crystal, space group, system, method, remark, result
CuAuO₂, "R3̄m, no. 166", -, rVV10, doubtful: it includes the strain energy of another functional's geometry, energy of formation -0.19 eV/atom
Sr₃VMnO₈, "R3m, no. 160", -, PET-OMat-S (machine-learned potential), -, lowest optical phonon at the zone centre (negative if imaginary) -79.63 cm⁻¹
CoPtPdZn, "Pmm2, no. 25", -, DFT (PBEsol), -, net moment 0.58 μB/atom
InGa₂N₃, "Cmc2₁, no. 36", uniaxial strain ε = -0.5% along [100], GFN1-xTB (tight binding), -, "energy relative to the unstrained cell 0.135 meV/atom; uniaxial stress, positive in tension -0.613 GPa"
Ga₂Al₅As₇, "C2, no. 5", "C2-ordered, unlike-pair fraction 52%", DFT (PBEsol), -, density 4.122 g/cm³; mean distance to the nearest neighbour 2.461 Å; lattice constant a 12.72 Å; lattice constant b 5.686 Å; lattice constant c 8.992 Å; β of the conventional cell 98.13 °
ZnHgS2, P-4m2, +0.75% uniaxial strain along [100], GW (G₀W₀@PBE), -, calculated smallest direct gap 1.136 eV
MgZn₅O₆, "P3m1, no. 156", -, DFT (PBE), doubtful: it includes the strain energy of another functional's geometry, energy of formation -1.58 eV/atom
Cs3P, Fm-3m, at 2 GPa, DFT-LDA, -, Poisson's ratio (Hill average) 0.372
In₂AlN₃, "Immm, no. 71", -, PW91, -, volume 11.6 Å³/atom
hexagonal close-packed Al, -, -, MEAM (force field), -, lowest optical phonon at the zone centre (negative if imaginary) 119.7 cm⁻¹
MgLu2O4, I4/mmm, -, SevenNet-l3i5 (machine-learned potential), -, volume 11.7 Å³/atom
ordered Ga₀.₄Al₀.₆As, "R3m, no. 160", -, HSE06 hybrid DFT, -, calculated band gap 1.90 eV
Si5GeP8, Pm, -, DFT (PBE), -, shortest distance from Ge to its first shell of neighbours 2.347 Å; longest distance from Ge to its first shell of neighbours 2.411 Å
CsCl-type AuLi, Pm-3m, -, r2SCAN meta-GGA, -, calculated band gap 0.00 eV
Sc₂In₂Al₃N₇, "R3m, no. 160", (0001) plane strained biaxially by +1.5%, DFT (PBEsol), -, lattice constant a 3.124 Å; lattice constant c 52.70 Å; density 5.574 g/cm³; mean distance to the nearest neighbour 2.168 Å; shortest distance from Al to its first shell of neighbours 2.109 Å; longest distance from Al to its first shell of neighbours 2.143 Å
LiCaCrF6, P-31c, -, r2SCAN meta-GGA, -, net moment 0.33 μB/atom